formula & case & method & remark & Bader charge of the reacting O atom at the transition state [e] & Bader charge of the reacting Ga atom at the transition state [e] & Bader charge of the reacting C atom at the transition state [e] & Bader charge of the reacting N atom at the transition state [e] \\
\hline
(101) surface of α-cristobalite SiO$_{2}$ with 4.9 Q³ silanols per nm² & reaction O-GaMe2* + Me2NNH2 → O-GaMe(NHNMe2)* + CH4 (co-reactant's ligand exchange; following O-H* + GaMe3 → O-GaMe2* + CH4; the grafted Ga is bonded to one O and one OH of the surface), simulation box cross-sectional area: 1.63 nm2 & r²SCAN+rVV10 & charges from the smooth valence density & -1.49 & 1.58 & -0.54 & -0.99 \\